Q: What does r2SCAN+rVV10 give for a film of Ag (001) on VN (001)?
A: The separation work is 1.34 J/m^2, the W<sub>ad</sub> (capped at 2γ_metal) is 1.34 J/m^2, the Young–Dupré contact angle is 88 ° and the interfacial separation is 2.40 Å.

Q: What does r2SCAN+rVV10 give for a film of cubic HfN (100) on GaSe (0001) (P-6m2) (remark: this method failed a lab check: work of separation)?
A: The ideal work of separation (W<sub>sep</sub>) is 1.10 J/m^2.

Task: estimate the r2SCAN+rVV10 result for a film of orthorhombic Cu<sub>3</sub>Sn (001) on hexagonal CoSn (10-10).
Answer: ideal work of separation (W<sub>sep</sub>) 2.59 J/m^2, shortest interatomic distance across the interface 2.59 Å and contact potential 0.34 eV

Q: What does r2SCAN+rVV10 give for a film of rhombohedral NaN<sub>3</sub> (01-12) on tetragonal HfSiO<sub>4</sub> (101)?
A: The ideal work of separation (W<sub>sep</sub>) is 1.22 J/m^2, the shortest interatomic distance across the interface is 2.14 Å and the interfacial dipole shift is 0.27 eV.

Task: estimate the r2SCAN+rVV10 result for a film of rhombohedral Bi<sub>3</sub>Se<sub>4</sub> (0001) on tetragonal RuO<sub>2</sub> (110).
Answer: ideal work of separation (W<sub>sep</sub>) 0.86 J/m^2, shortest interatomic distance across the interface 2.08 Å and contact potential -0.68 eV

Q: What does r2SCAN+rVV10 give for a film of Au (111) on SrF<sub>2</sub> (110) (remark: this method failed a lab check: a work of adhesion's change between two substrates)?
A: The separation work is 0.45 J/m^2, the W<sub>ad</sub> (capped at 2γ_metal) is 0.45 J/m^2 and the Young–Dupré contact angle is 129 °.

Task: estimate the r2SCAN+rVV10 result for a film of hexagonal Re (10-10) on tetragonal MgF<sub>2</sub> (101) (remark: this method failed a lab check: work of separation).
Answer: ideal work of separation (W<sub>sep</sub>) 1.10 J/m^2

Q: What does r2SCAN+rVV10 give for Fm-3m PrH2(111) on R32 Ga7Te10(01-12) (remark: this method failed a lab check: work of separation)?
A: The ideal work of separation (W<sub>sep</sub>) is 1.28 J/m^2.

Task: estimate the r2SCAN+rVV10 result for a film of CuZn (110) on BeO (11−20) (remark: this method failed a lab check: a work of adhesion's change between two substrates).
Answer: separation work 0.40 J/m^2, W<sub>ad</sub> (capped at 2γ_metal) 0.40 J/m^2 and Young–Dupré contact angle 139 °

Task: estimate the r2SCAN+rVV10 result for a film of cubic AlSb (110) on tetragonal CuInTe<sub>2</sub> (110).
Answer: ideal work of adhesion 1.20 J/m^2, shortest interatomic distance across the interface 2.53 Å and potential step due to the interface dipole 0.04 eV

Q: What does r2SCAN+rVV10 give for a film of hexagonal Ti<sub>2</sub>AlC (0001) on cubic MgRh<sub>2</sub>O<sub>4</sub> (111) (remark: this method failed a lab check: work of separation)?
A: The ideal work of separation (W<sub>sep</sub>) is 3.84 J/m^2.

Task: estimate the r2SCAN+rVV10 result for a film of cubic ZrB<sub>12</sub> (111) on hexagonal BaAl<sub>2</sub>O<sub>4</sub> (0001) (remark: this method failed a lab check: work of separation).
Answer: ideal work of separation (W<sub>sep</sub>) 2.06 J/m^2

Task: estimate the r2SCAN+rVV10 result for a film of cubic BP (111)B on orthorhombic Ca<sub>2</sub>SnO<sub>4</sub> (010).
Answer: ideal work of separation (W<sub>sep</sub>) 2.86 J/m^2, shortest interatomic distance across the interface 1.37 Å and interfacial dipole shift 1.29 eV

Q: What does r2SCAN+rVV10 give for Fd-3m YPt2(111) on C2/m ZnV2O6(10-1) (remark: this method failed a lab check: work of separation)?
A: The ideal work of separation (W<sub>sep</sub>) is 2.92 J/m^2.

Task: estimate the r2SCAN+rVV10 result for P6/mmm ZrB2(10-11) on I4/mcm SrS2(001) (remark: this method failed a lab check: work of separation).
Answer: ideal work of separation (W<sub>sep</sub>) 2.72 J/m^2

Q: What does r2SCAN+rVV10 give for P-3m1 Ta2C(01-11) on Pnma NdScO3(100) (remark: this method failed a lab check: work of separation)?
A: The ideal work of separation (W<sub>sep</sub>) is 1.85 J/m^2.

Q: What does r2SCAN+rVV10 give for Ag(111) on TiSi2(001) (C49 structure)?
A: The separation work is 2.03 J/m^2, the W<sub>ad</sub> (capped at 2γ_metal) is 2.03 J/m^2, the Young–Dupré contact angle is 50 ° and the interfacial separation is 2.14 Å.

Q: What does r2SCAN+rVV10 give for P63/mmc Lu(0001) on I-4 Ni3P(110)?
A: The ideal work of separation (W<sub>sep</sub>) is 3.94 J/m^2, the shortest interatomic distance across the interface is 2.53 Å and the contact potential is -1.21 eV.

Q: What does r2SCAN+rVV10 give for a film of cubic MgS (100) on tetragonal AlInAs<sub>2</sub> (001) [zincblende (100)]?
A: The ideal work of separation (W<sub>sep</sub>) is 0.43 J/m^2, the shortest interatomic distance across the interface is 2.74 Å and the interfacial dipole shift is -0.57 eV.

Task: estimate the r2SCAN+rVV10 result for a film of Ir (001) on WSi<sub>2</sub> (101) (remark: this method failed its lab check).
Answer: separation work 5.07 J/m^2, W<sub>ad</sub> (capped at 2γ_metal) 5.07 J/m^2 and Young–Dupré contact angle 65 °

Task: estimate the r2SCAN+rVV10 result for a film of hexagonal MoSe<sub>2</sub> (0001) on hexagonal BaTiSi<sub>3</sub>O<sub>9</sub> (0001).
Answer: ideal work of separation (W<sub>sep</sub>) 0.33 J/m^2, shortest interatomic distance across the interface 3.11 Å and interfacial dipole shift -0.33 eV

Q: What does r2SCAN+rVV10 give for a film of cubic GaN (110) on orthorhombic RuSb<sub>2</sub> (110)?
A: The ideal work of separation (W<sub>sep</sub>) is 1.67 J/m^2, the shortest interatomic distance across the interface is 2.12 Å and the interfacial dipole shift is 0.60 eV.

Task: estimate the r2SCAN+rVV10 result for P63/mmc Ti2AlC(0001) on I4/mcm RbN3(001) (remark: this method failed a lab check: work of separation).
Answer: ideal work of separation (W<sub>sep</sub>) 2.66 J/m^2

Q: What does r2SCAN+rVV10 give for a film of rhombohedral B<sub>6</sub>As (0001) on cubic ZrO<sub>2</sub> (111)?
A: The ideal work of separation (W<sub>sep</sub>) is 2.22 J/m^2, the shortest interatomic distance across the interface is 1.39 Å and the interfacial dipole shift is 1.15 eV.

Q: What does r2SCAN+rVV10 give for a film of orthorhombic YScO<sub>3</sub> (100) on cubic GaN (110)?
A: The ideal work of separation (W<sub>sep</sub>) is 2.18 J/m^2, the shortest interatomic distance across the interface is 1.85 Å and the interfacial dipole shift is -1.07 eV.

Q: What does r2SCAN+rVV10 give for a film of cubic NiMnSb (110) on tetragonal InGaP<sub>2</sub> (100) [zincblende (110)] (remark: this method failed a lab check: work of separation)?
A: The ideal work of separation (W<sub>sep</sub>) is 2.05 J/m^2.

Q: What does r2SCAN+rVV10 give for a film of cubic MgAg (110) on cubic Cu<sub>3</sub>NbSe<sub>4</sub> (110) (remark: this method failed a lab check: work of separation)?
A: The ideal work of separation (W<sub>sep</sub>) is 0.93 J/m^2.

Task: estimate the r2SCAN+rVV10 result for Im-3m V(110) on P42/nmc HfO2(100) (remark: this method failed a lab check: work of separation).
Answer: ideal work of separation (W<sub>sep</sub>) 2.22 J/m^2

Task: estimate the r2SCAN+rVV10 result for a film of tetragonal V<sub>3</sub>B<sub>2</sub> (201) on orthorhombic YScO<sub>3</sub> (001) (remark: this method failed a lab check: work of separation).
Answer: ideal work of separation (W<sub>sep</sub>) 2.68 J/m^2

Task: estimate the r2SCAN+rVV10 result for C2/c Ta2O5(100) on F-43m SiC(110).
Answer: ideal work of separation (W<sub>sep</sub>) 2.05 J/m^2, shortest interatomic distance across the interface 1.68 Å and interfacial dipole shift 0.20 eV

Q: What does r2SCAN+rVV10 give for a film of cubic MgAu (110) on orthorhombic Zn<sub>2</sub>SnO<sub>4</sub> (001) [spinel (100)] (remark: this method failed a lab check: work of separation)?
A: The ideal work of separation (W<sub>sep</sub>) is 1.99 J/m^2.

Q: What does r2SCAN+rVV10 give for a film of Ir (111) on AlF<sub>3</sub> (11−20) (remark: this method failed a lab check: a work of adhesion's change between two substrates)?
A: The separation work is 0.29 J/m^2, the W<sub>ad</sub> (capped at 2γ_metal) is 0.29 J/m^2 and the Young–Dupré contact angle is 154 °.